Computed values

We ran optB88-vdW on the Bi<sub>Ta</sub> defect in Ta<sub>2</sub>GaC MAX phase (P6<sub>3</sub>/mmc) (1/16 substitution) (remark: doubtful: it includes the strain energy of another functional's geometry) and found that its energy of substitution is 5.07 eV. When C substituting for As (next to 2 B) in In2GaBAs4 (Pmm2) (1 in 16) is calculated with vdW-DF2 (remark: doubtful: it includes the strain energy of another functional's geometry), the energy of substitution is 0.58 eV. When the Cl<sub>Te</sub> defect in tetragonal Ga<sub>4</sub>SnSb<sub>2</sub>Te (I-42m) (1/4 substitution) is calculated with r2SCAN+D3(BJ)-ATM (remark: doubtful), the energy of substitution is 0.59 eV. We ran rev-vdW-DF2 on the Sb<sub>Bi</sub> defect in monoclinic Ba<sub>2</sub>BiNbO<sub>6</sub> (C2/m) (1/4 substitution) (remark: doubtful: it includes the strain energy of another functional's geometry) and found that its energy of substitution is 0.40 eV. We ran r2SCAN+SOC on the Ag<sub>In</sub> defect in orthorhombic La<sub>2</sub>InBi<sub>5</sub> (Cmmm) (1/4 substitution) (remark: doubtful: it includes the strain energy of another functional's geometry) and found that its energy of substitution is 0.13 eV. When Hf substituting for Zr in ZrIr2Pd (P4/mmm) (1 in 8) is calculated with hybrid DFT (HSE06), the energy of substitution is -0.14 eV. We ran r2SCAN+rVV10 on the Al<sub>Cr</sub> defect in orthorhombic MgCoCrS<sub>4</sub> (Imma) (1/4 substitution) and found that its energy of substitution is -0.60 eV. When the Pb<sub>Sn</sub> defect in orthorhombic Na<sub>2</sub>SnBr<sub>4</sub> (Cmmm) (1/4 substitution) is calculated with DFT-PBEsol, the energy of substitution is -0.37 eV. When the Li<sub>Sc</sub> defect in rock salt ScN (Fm-3m) (1/16 substitution) is calculated with DFT (r2SCAN), the energy of substitution is 6.20 eV. We ran hybrid DFT (HSE06) on the Fe<sub>Mn</sub> defect (15-fold site) in hexagonal Mn<sub>5</sub>Si<sub>3</sub> (P6<sub>3</sub>/mcm) (1/20 substitution) and found that its energy of substitution is -0.58 eV. We ran DFT-PBEsol on P substituting for As (site 1 of 2) in In4NAs3 (Amm2) (1 in 12) and found that its energy of substitution is -0.07 eV. We ran MACE-MPA-0 (machine-learned potential) on the Co<sub>Ru</sub> defect in hexagonal YRuP (P-62m) (1/9 substitution) and found that its energy of substitution is 0.42 eV.